| Formula | Space group | Case | experiment | Method | Remark | Result |
|---|---|---|---|---|---|---|
| Co2Ge2Lu | I4/mmm, #139 | - | - | SCAN | - | density of states N(E) averaged over approximately E_F ± 0.2 eV 0.423 states/eV per atom |
| MnCo2Ge | Fm-3m | -0.8% uniaxial strain along [111] | unstrained MnCo2Ge (L21, Fm-3m): ordered moment = 3.6 μB (for Mn) | rev-vdW-DF2+SOC | - | density of states N(E) averaged over approximately E_F ± 0.2 eV 0.311 states/eV per atom; largest local magnetic moment (spin contribution) 2.995 μ_B; maximum absolute m_orb over all atomic sites 0.029 μ_B |
| AsTe2Y3 | P-3m1, #164 | -0.75% (0001) biaxial strain | - | DFT-LDA | - | density of states N(E) averaged over approximately E_F ± 0.2 eV 0.427 states/eV per atom; ΔE vs. the undeformed cell 0.854 meV per atom; average of the two in-plane principal stresses (tension taken as positive) -0.737 GPa |
| Ag2HgSe3SiTe | Cm, #8 | +1.5% (001) biaxial strain, out-of-plane dimension fixed | - | optB86b-vdW | - | density of states N(E) averaged over approximately E_F ± 0.2 eV 0.077 states/eV per atom |
| In3BSbAs3 | R3m | - | - | GGA-PBEsol | - | density of states N(E) averaged over approximately E_F ± 0.2 eV 0.034 states/eV per atom; polycrystalline shear modulus in the Voigt-Reuss-Hill approximation 30.35 GPa; isotropic Young's modulus in the Voigt–Reuss–Hill (VRH) scheme 78.12 GPa; C11 100.8 GPa; C12 38.36 GPa; C13 35.55 GPa |
| Si2Sn3 | Imm2, #44 | uniaxial [010] strain of +0.5% | - | GGA-PBEsol | - | density of states N(E) averaged over approximately E_F ± 0.2 eV 0.075 states/eV per atom; ΔE vs. the undeformed cell 0.162 meV per atom; uniaxial tensile stress (negative in compression) 0.407 GPa |
| AlCo4Ta | F-43m, #216 | cell parameters taken from TaNiCo4 | - | DFT-LDA | - | density of states N(E) averaged over approximately E_F ± 0.2 eV 1.236 states/eV per atom |
| Hg4SSe3 | Pmmm | - | - | HSE | doubtful | density of states N(E) averaged over approximately E_F ± 0.2 eV 0.334 states/eV per atom |
| S3Se2Sn3Te | P3m1, #156 | - | - | r²SCAN+rVV10 | - | density of states N(E) averaged over approximately E_F ± 0.2 eV 0.149 states/eV per atom |
| AuHfZn2 | F-43m, #216 | - | - | GGA-PBEsol | - | density of states N(E) averaged over approximately E_F ± 0.2 eV 0.332 states/eV per atom; mean Fermi velocity ⟨v_F⟩ 7.023 10⁵ m/s; direction-averaged Drude plasma frequency 5.447 eV; orientationally averaged ρλ figure of merit 12.90 10⁻¹⁶ Ω m² |
| CrIrSe | Cmcm, #63 | - | - | HSE06+D3(BJ) | - | density of states N(E) averaged over approximately E_F ± 0.2 eV 0.242 states/eV per atom |
| tau-AlMn | P4/mmm, #123 | uniaxial [100] strain of -0.5% | unstrained AlMn (τ, P4/mmm): ordered moment = 1.94 μB (for Mn) | HISS | - | density of states N(E) averaged over approximately E_F ± 0.2 eV 0.315 states/eV per atom; spin polarization near E_F -8.77 %; largest local magnetic moment (spin contribution) 4.334 μ_B |